Simulation summary

- GaInHf4N2 in P-6m2: PET-MAD-S 1.6 (machine-learned potential) C44 99.18 GPa, Poisson's ratio (Voigt–Reuss–Hill average) 0.221, longitudinal wave velocity of the polycrystalline aggregate 4.694 km/s, polycrystalline shear wave velocity 2.808 km/s, Debye characteristic temperature from elastic data 365.9 K
- InAuSc in P-6m2: MACE-MPA-0 (machine-learned potential) C44 29.57 GPa, Poisson's ratio (Voigt–Reuss–Hill average) 0.322, longitudinal wave velocity of the polycrystalline aggregate 3.809 km/s, polycrystalline shear wave velocity 1.950 km/s, Debye characteristic temperature from elastic data 235.7 K
- SnIrHf in F-43m: DFT (PBEsol) C44 42.89 GPa, Poisson's ratio (Voigt–Reuss–Hill average) 0.364, longitudinal wave velocity of the polycrystalline aggregate 4.132 km/s, polycrystalline shear wave velocity 1.910 km/s, Debye characteristic temperature from elastic data 232.8 K
- ZnAgAu2 in R-3m: SevenNet-l3i5 (machine-learned potential) C44 24.82 GPa, Poisson's ratio (Voigt–Reuss–Hill average) 0.443, longitudinal wave velocity of the polycrystalline aggregate 3.175 km/s, polycrystalline shear wave velocity 1.018 km/s, Debye characteristic temperature from elastic data 132.9 K
- RbNbCl6 in R-3m: revPBE0+SOC (remark: doubtful: it relaxed to a cell whose proportions differ from the given one's by over 8%) C44 1.96 GPa
- AuPd4Sc5 in P4/mmm: PET-OMat-S (machine-learned potential) C44 44.82 GPa, Poisson's ratio (Voigt–Reuss–Hill average) 0.360, longitudinal wave velocity of the polycrystalline aggregate 4.494 km/s, polycrystalline shear wave velocity 2.101 km/s, Debye characteristic temperature from elastic data 266.0 K
- dihafnium silicide in P-62m: PET-MAD-S 1.6 (machine-learned potential) C44 98.08 GPa, Poisson's ratio (Voigt–Reuss–Hill average) 0.252, longitudinal wave velocity of the polycrystalline aggregate 4.510 km/s, polycrystalline shear wave velocity 2.597 km/s, Debye characteristic temperature from elastic data 322.8 K
- ZnCo2Ge in P4/mmm: MACE-MPA-0 (machine-learned potential) C44 93.47 GPa, Poisson's ratio (Voigt–Reuss–Hill average) 0.334
- Ni6RhW in I4/mmm: SevenNet-l3i5 (machine-learned potential) C44 130.2 GPa, Poisson's ratio (Voigt–Reuss–Hill average) 0.354, longitudinal wave velocity of the polycrystalline aggregate 5.543 km/s, polycrystalline shear wave velocity 2.632 km/s, Debye characteristic temperature from elastic data 385.8 K
- Cu5Au4Ni in P4/mmm: PET-OMat-S (machine-learned potential) C44 65.77 GPa, Poisson's ratio (Voigt–Reuss–Hill average) 0.400, longitudinal wave velocity of the polycrystalline aggregate 3.694 km/s, polycrystalline shear wave velocity 1.508 km/s, Debye characteristic temperature from elastic data 210.2 K
- Sn2In3RhSc3 in P-62m: PET-OMAD-S (machine-learned potential) C44 42.10 GPa, Poisson's ratio (Voigt–Reuss–Hill average) 0.326, longitudinal wave velocity of the polycrystalline aggregate 4.131 km/s, polycrystalline shear wave velocity 2.100 km/s, Debye characteristic temperature from elastic data 252.1 K
- Fe2Ge in P-62m: PET-OMat-S (machine-learned potential) C44 51.82 GPa, Poisson's ratio (Voigt–Reuss–Hill average) 0.394, longitudinal wave velocity of the polycrystalline aggregate 4.407 km/s, polycrystalline shear wave velocity 1.841 km/s, Debye characteristic temperature from elastic data 266.2 K
- FePd2Au in P4/mmm: PET-OMat-S (machine-learned potential) C44 66.14 GPa, Poisson's ratio (Voigt–Reuss–Hill average) 0.359, longitudinal wave velocity of the polycrystalline aggregate 3.973 km/s, polycrystalline shear wave velocity 1.865 km/s, Debye characteristic temperature from elastic data 252.1 K
- Zn4PtHf5 in P4/mmm: PET-OMat-S (machine-learned potential) C44 61.55 GPa, Poisson's ratio (Voigt–Reuss–Hill average) 0.356, longitudinal wave velocity of the polycrystalline aggregate 3.750 km/s, polycrystalline shear wave velocity 1.775 km/s, Debye characteristic temperature from elastic data 226.6 K
- Ta2W5 in R-3m: EAM (force field) C44 120.4 GPa, Poisson's ratio (Voigt–Reuss–Hill average) 0.297, longitudinal wave velocity of the polycrystalline aggregate 4.858 km/s, polycrystalline shear wave velocity 2.610 km/s, Debye characteristic temperature from elastic data 341.7 K
- In4Al2N3AsP2 in R3: PET-OMat-S (machine-learned potential) C44 30.13 GPa, largest normal-mode wavenumber at the simulation cell's Brillouin-zone center 488.5 cm⁻¹, Poisson's ratio (Voigt–Reuss–Hill average) 0.351, Vickers hardness (empirical model) 3.961 GPa, longitudinal wave velocity of the polycrystalline aggregate 4.766 km/s, polycrystalline shear wave velocity 2.283 km/s
- InGa4P5 in R3m: PET-OMat-S (machine-learned potential) C44 39.21 GPa, Poisson's ratio (Voigt–Reuss–Hill average) 0.245, Vickers hardness (empirical model) 6.613 GPa, longitudinal wave velocity of the polycrystalline aggregate 5.589 km/s, polycrystalline shear wave velocity 3.249 km/s, Debye characteristic temperature from elastic data 383.3 K
- Cd2GeSe4 in I-42m: PET-MAD-S 1.6 (machine-learned potential) C44 22.60 GPa, Poisson's ratio (Voigt–Reuss–Hill average) 0.283, longitudinal wave velocity of the polycrystalline aggregate 3.100 km/s, polycrystalline shear wave velocity 1.705 km/s, Debye characteristic temperature from elastic data 184.9 K
- InCs2Br5 in I4mm: HSE06 hybrid DFT C44 3.48 GPa, Poisson's ratio (Voigt–Reuss–Hill average) 0.350, longitudinal wave velocity of the polycrystalline aggregate 1.744 km/s, polycrystalline shear wave velocity 0.837 km/s, Debye characteristic temperature from elastic data 79.58 K
- ZrPtZn in P-62m: PET-OMAD-S (machine-learned potential) C44 71.49 GPa, largest normal-mode wavenumber at the simulation cell's Brillouin-zone center 217.8 cm⁻¹, Poisson's ratio (Voigt–Reuss–Hill average) 0.334, longitudinal wave velocity of the polycrystalline aggregate 4.448 km/s, polycrystalline shear wave velocity 2.220 km/s, Debye characteristic temperature from elastic data 288.6 K
- Ga3PdIr2 in P4/mmm: PET-OMat-S (machine-learned potential) C44 53.49 GPa, Poisson's ratio (Voigt–Reuss–Hill average) 0.362, longitudinal wave velocity of the polycrystalline aggregate 4.323 km/s, polycrystalline shear wave velocity 2.009 km/s, Debye characteristic temperature from elastic data 275.6 K
- Pd2LaBaP2 in P-3m1: MACE-MPA-0 (machine-learned potential) C44 27.29 GPa, Poisson's ratio (Voigt–Reuss–Hill average) 0.333, longitudinal wave velocity of the polycrystalline aggregate 4.201 km/s, polycrystalline shear wave velocity 2.104 km/s, Debye characteristic temperature from elastic data 247.4 K
- CsAuS2 in P4/mbm: HSE06 hybrid DFT C44 8.73 GPa, Poisson's ratio (Voigt–Reuss–Hill average) 0.282, longitudinal wave velocity of the polycrystalline aggregate 2.700 km/s, polycrystalline shear wave velocity 1.488 km/s, Debye characteristic temperature from elastic data 158.9 K
- Cu5Ag2Ni in R3m: SevenNet-l3i5 (machine-learned potential) C44 31.30 GPa, Poisson's ratio (Voigt–Reuss–Hill average) 0.372